DFT results

When the first intermediate in the aqueous cleavage of the Sn-O bond of Sn(OH)3-OSn(OH)2CH3 (a cluster model of a tin-oxo resist) by HF2⁻ (3 further explicit waters, etchant at 1 mol/L, a path on which the metal first binds the new group; at this point: with the bond whole and a new group other than water on the metal) is calculated with B3LYP-D4/C-PCM, the Sn–O distance to the leaving group is 2.184 Å, the interatomic distance between Sn and F in the new bond is 2.045 Å and the angle of the new bond relative to the bond to the leaving group is 86 deg.

When an O atom (neighbours Ga at 1.82 Å (which has 5 O), Ga at 1.89 Å (5 O), Ga at 2.04 Å (5 O)) in amorphous In-Ga oxide (In:Ga = 1:2) (defect-free, quenched sample 3, 1 eV broadening, energy scale calibrated to ZnO's measured peak) is calculated with r2SCAN with half a core hole (remark: not checked against measurements; a learned potential made the glass), the maximum cross-section σ$_{max}$ of the 1st of 2 O K-edge absorption peaks is 1.39 Mb and the σ$_{abs}$ at O K-edge peak 2 of 2 is 0.84 Mb.

When an O atom (bonded to 3 Ga at 1.85 to 2.07 Å) in gallium zinc oxide (amorphous, 5 Ga per 1 Zn) (defect-free, melt-quenched sample 6) is calculated with r²SCAN (remark: such values missed their lab check; a learned potential made the glass), the C_Q (e²qQ/h) of ¹⁷O is 5.12 MHz and the EFG asymmetry parameter η is 0.49.

When a nitrogen dopant on an oxygen site adjacent to a nitrogen dopant on an oxygen site in ZrHfO$_{4}$ [Pc] (polar orthorhombic phase, Hf and Zr in alternate (001) planes, charge -1, spin 1/2, on the O site with 2 Hf and 1 Zr at a mean 2.11 Å and the O site with 2 Hf and 2 Zr at a mean 2.19 Å, about C1 symmetry, nucleus: O with 2 Zr at 2.14 to 2.26 Å and 2 Hf at 2.15 to 2.25 Å, 2.79 Å from the atom with the most spin) is calculated with r2SCAN on HSE06 geometries (remark: this charge is never the stable one), the quadrupolar coupling constant χ of oxygen-17 is -1.57 MHz and the spin density integrated over the atom's Voronoi cell is 0.026 electrons.

We ran LAK on r2SCAN geometries on an O atom (bonded to 3 In and 1 Ga; 3.13 Å from the defect) at interstitial H (charge -1; as H on metal; nearest metals In at 1.9 Å, In at 2.2 Å, Ga at 2.9 Å, Zn at 2.9 Å and In at 3.1 Å) in a-In–Ga–Zn–O with cation ratio In:Ga:Zn = 10:1:1 (remark: such values missed their lab check; a learned potential made the glass; usually not the lowest form at this charge) and found that its C_Q (e²qQ/h) of ¹⁷O is -3.54 MHz.

When the gas-phase ion-pair formation e⁻ + SeMe(SMe) → SeMe⁻ + SMe⁺ (rearranged) + e⁻ is calculated with PBE0-D3(BJ)//ωB97X-D3(BJ) (remark: not checked against measurements), the E$_{th}$ (thermochemical, 0 K) is 8.77 eV.

We ran r2SCAN+rVV10 on the band of the Zr-O stretch of OH bonded to Zr (mixed with the bend of OH bonded to Zr; 2 modes per cell) at the reacting site before the step Zr-O-H* + HfCl4 → Zr-O-HfCl3* + HCl (earlier: ZrCl4 binds at O-H and loses Cl as HCl, then H2O replaces the grafted group's Cl with OH, releasing HCl (three times)) on hydroxylated (101) face of α-cristobalite SiO$_{2}$ with 4.9 OH nm⁻² present as single silanols (A$_{cell}$ = 1.6 nm²) and found that its bond length averaged over the stretching bonds is 2.034 Å and its k$_{∥}$ (Cartesian, interatomic, along the bond) is 13.4 eV/Å².

When an ordered alloy with Sn on 1 of 16 Ge sites in Ge [Fd-3m] (neutral Ge15Sn cell of symmetry F-43m) is calculated with PBEsol, the mean a-axis lattice parameter in terms of the host cell is 5.734 Å.

We ran r2SCAN on r2SCAN+rVV10 geometries on the reaction Si-CH3 + HBr → Si-Br + CH4 of one molecule with one Si-CH3 bond in organosilicate glass (SiCOH) with one methyl group to three Si (modelled as Si30C10O55H30) (at one 1.84 Å bond picked for a low product, with the attacked Si bonded to 3 O and 1 C, and the leaving C to 3 H and 1 Si at angles of 111°, 111° and 111° to the bond) (remark: not checked against measurements; the glass is a bond-switching model) and found that its E(pre-reaction complex) − E(empty glass) − E(free molecule) is -0.22 eV.

We ran r²SCAN on Ag migration by the vacancy mechanism in RhSi [Pnma] (on Si's site, paired with a vacancy of Si, axes b < a < c) and found that its net atomic charge of Ag from Bader analysis, lowest-energy state is -0.02 e, its μ(Ag) in the lowest-energy state is 0 Bohr magnetons, its ground-state relaxation volume is 3.2 Å^3, its nearest silver-silicon separation in the lowest-energy state is 2.55 Å and its nearest silver-rhodium separation in the lowest-energy state is 2.59 Å.

We ran r2SCAN ΔSCF on r2SCAN+rVV10 geometries on a surface Al atom (bonded to 3 O, and to Cl of the adsorbate; 0.4 Å above the adsorbate-free surface's top heavy atom; Al-O 1.72 to 1.76 Å, Al-adsorbate Cl 2.20 Å) beside intact adsorbed SnCl4 on clean α-Al$_{2}$O$_{3}$(0001) surface (areal coverage of 0.73 per square nanometer) (remark: its lab check passed, but had no case like this; partly dissociated, with a bond stretched by over 18%; at best metastable, as a reacted form is lower) and found that its Al 2p3/2 binding energy shift relative to the substrate peak is -0.30 eV, its initial-state Al 2p3/2 chemical shift referenced to the substrate signal is -0.53 eV and its final-state relaxation term in BE(Al 2p3/2) − BE(substrate Al 2p3/2) is 0.23 eV.

When the reaction Ru(C2H5)Cp(CO)2* → Ru(C2H5)(CO)2* + (Cp)* on Ru(0001) precovered with 1.3 (Cp) per nm² (lateral cell area: 1.59 nm²) is calculated with harmonic transition-state theory on r2SCAN+rVV10//rev-vdW-DF2 (remark: the same calculation in rev-vdW-DF2 missed its lab check on clean surfaces' barriers; no saddle, and the path may rise further; may be too fast, as any rise to the separated fragments isn't counted), the log₁₀ of the forward rate constant k$_{f}$ (s⁻¹) at 200 °C is 12.4, the log₁₀ of the forward rate constant k$_{f}$ (s⁻¹) at 300 °C is 12.5, the log₁₀ of the forward rate constant k$_{f}$ (s⁻¹) at 400 °C is 12.6 and the log10(reaction probability per collision from the gas) at 300 °C, site blocking by the layer ignored is 0.0.

When one C atom captured by the Si monovacancy in TiSi$_{2}$ [Cmcm] (lowest-energy Si site, C coordinated by 2 Si and 2 Ti, vacancy formation energy included, C from CH$_{4}$ with H$_{2}$ released, Si referenced to the pure element) is calculated with r²SCAN (remark: not checked against measurements), the E$_{sol}$ (no ZPE) is 3.33 eV and the solution energy E$_{sol}$ including zero-point energy is 2.73 eV.

We ran r2SCAN+rVV10 on a slab model of the monoclinic HfO$_{2}$ (100) surface (P21/c, free-standing, 6 cation layers) (with 1 × (2 N in place of 3 O) per side per cell, in-plane cell area 27 Å²) (remark: not checked against measurements) and found that its effective coordination number in cation layer 1 from the surface, averaged over both faces is 4.6, its effective coordination number in cation layer 2 from the surface, averaged over both faces is 6.6 and its effective coordination number in cation layer 3 from the surface, averaged over both faces is 6.8.

We ran HSE06 on r2SCAN geometries on an In atom (bonded to 5 O; 3.98 Å from the defect) at an O vacancy holding two H (charge 0; as two H on metals; the missing O was bonded to 1 In, 1 Ga and 1 Zn; nearest metals Ga at 1.7 Å, Zn at 2.1 Å, In at 2.2 Å, Zn at 3.4 Å and Ga at 3.5 Å) in a-In–Ga–Zn–O with cation ratio In:Ga:Zn = 2:1:2 (remark: such values missed their lab check, which had only other elements; a learned potential made the glass) and found that its ¹¹⁵In nuclear quadrupole coupling constant (C_Q) is 225 MHz.

When the dissociation of BH$_{2}$OC(CF$_{3}$)(CHC(CF$_{3}$)(O))* into hfac* and BH$_{2}$* on the Ir(111) surface (hfac: hexafluoroacetylacetonate) is calculated with r2SCAN+rVV10//rev-vdW-DF2 (remark: not checked against measurements; a bond is so stretched that an adsorbate may be little more than its pieces; a lower, chelated state may have been missed), the ΔE$_{r}$ (each adsorbed species calculated separately) is 0.21 eV.

When the reaction PH3(g) + Cl* → PH2* + HCl(g) (exchange with a surface group; the molecule's H atom bonds to the surface group's Cl atom, and the rest of the molecule stays on the surface) at a surface Ga atom on otherwise clean GaAs(111)A-2×2 (a neighbouring As bears H, 1.66 nm² cell) is calculated with RPBE//r2SCAN+rVV10 (remark: not checked against measurements; the saddle may be that of another motion), the activation energy from the adsorbed state is 1.45 eV, the apparent activation energy (TS relative to the separated reactants) is 1.29 eV, the E$_{b}$,rev referenced to the adsorbed products is 0.09 eV and the overall kinetic barrier for reaction and desorption (largest cumulative climb between any state and a later one) is 1.45 eV.

When an O vacancy in the near-interface region of amorphous HfO$_{2}$ on a single MoS$_{2}$ layer (a-HfO$_{2}$ side, 2.2 Å from interface 2, site with 3 Hf nearest neighbors) is calculated with HISS (remark: one site in one model; shallow levels aren't counted; a lower structure may be missing), the stable charge state across the band gap of monolayer MoS$_{2}$ is 2 e.

We ran PBEsol on r2SCAN geometries on a struck C lattice atom in SiC [P6$_{3}$mc] (4H polytype, PKA on one of the inequivalent sites with 4 Si nearest neighbors, 192-atom supercell at 0 K, recoil away from a bonded neighbor about 3° off that bond axis, 68° from the closest bond direction, 112° from the c axis, impact parameter 1.6 Å with the Si atom 3.2 Å ahead, single trajectory at a PKA energy of 22.6 eV) (remark: not checked against measurements) and found that its excess potential energy ΔE$_{pot}$ over the pristine lattice at the trajectory's highest-energy snapshot is 17.34 eV.

We ran RPBE-D3//r2SCAN+rVV10 on Si$_{2}$Cl$_{6}$ adsorbate on a clean AlN(10$\bar{1}$0) substrate (coverage 1.08 per nm², reacted: split into Si2Cl4 (on Al and N) and 2 × Cl (on Al), 2 Si-Cl bonds opened) (remark: not checked against measurements; other products may be lower) and found that its reactive chemisorption energy, gas-phase reference (negative = exothermic) is -5.86 eV.

When the As_Ga substitutional defect near the HfO$_{2}$/GaAs(110) interface (7.1 Å into GaAs from interface 2, lower (110) face of GaAs against HfO$_{2}$, site bonded to 4 As) is calculated with r²SCAN (remark: one site in one model; the same calculation in HSE06 missed its lab check), the disproportionation energy U_eff for 2 D^q → D^(q+1) + D^(q−1), q = +1 is 0.39 eV, the disproportionation energy U_eff for 2 D^q → D^(q+1) + D^(q−1), q = 0 is 0.84 eV and the disproportionation energy U_eff for 2 D^q → D^(q+1) + D^(q−1), q = -1 is -0.18 eV.

We ran r²SCAN on W substituting for Ni at the (101) twin boundary in MnP-type NiSi (0.99 solute atoms per nm²) (remark: a lower structure may exist) and found that its d$_{min}$(W-Si) is 2.48 Å, its d$_{min}$(W-Ni) is 2.61 Å, its Bader charge on the tungsten solute is 0.27 e and its normal expansion relative to the clean grain boundary is -0.01 Å.

When beryllium-doped HfO$_{2}$ in the polar Pca2_1 phase, Be on 3.12% of cation sites with compensating V_O on 1.56% of O sites (film orientation (111), biaxial strain +2%, one Hf$_{31}$BeO$_{63}$ SQS, switching path: uniform, polar ↔ spacer layer swap) is calculated with r²SCAN (remark: not checked against measurements; another path to the same state is lower), the switching barrier E$_{b}$ is 45.5 meV per formula unit.

When (Mg, Sn)-codoped GaN in the rocksalt structure (8.33% and 8.33% of cation sites, respectively) (stress-free, Ga$_{40}$Mg$_{4}$Sn$_{4}$N$_{48}$ SQS supercell, one configuration) is calculated with HSE06 on r2SCAN+rVV10 geometries (remark: not checked against measurements), the valence band offset relative to the wurtzite phase (anion-aligned) is 0.00 eV and the conduction-band offset relative to the wurtzite phase, aligned at the anions is -0.30 eV.